## FrPdTe in C2/m
HSE06 results
calculated band gap: 0.0 eV

## orthorhombic Cr2ZrSbO8 in Cmmm, No. 65
r2SCAN+U results
site moments (Cr): 2.21 μB

## rhombohedral ordered Rb0.5Li0.5GaBr4 in R-3, No. 148
r2SCAN+rVV10 shifted to the HSE06 gap results
refractive index at long wavelengths: 1.84
electronic permittivity: 3.40
refractive index at 589 nm: 1.88
birefringence at long wavelengths: 0.019
birefringence at 589 nm: 0.021
Abbe number: 30

## orthorhombic Li3FeN2 in Ibam, No. 72
r2SCAN shifted to the HSE06 gap results
onset of direct absorption at 1 per μm: 3.42 eV
calculated onset above band gap: 0.29 eV
onset of direct absorption at 10 per μm: 3.51 eV
direct absorption at 589 nm: 0.00 per μm
efficiency of an ideal solar cell 0.5 μm thick by direct absorption: 1.5 %

## orthorhombic SrFePu2N4 in Cmcm, No. 63
r²SCAN results
electrons per atom (filled shells, N 2p): 4.0
band centre from the Fermi level (filled shells, N 2p): -3.25 eV

## monoclinic Cu2PtGa in P21/m, No. 11
r²SCAN results
energy of formation: -0.3 eV/atom

## orthorhombic MgNi2Ge in Cmcm, No. 63
r²SCAN results
interband ε2 (3 eV): 11
interband ε2 (5 eV): 7.7

## hexagonal Sc3Al in P63/mmc, No. 194
r²SCAN results
log moment slope with log volume: 1.08
hydrostatic bulk modulus: 68.7 GPa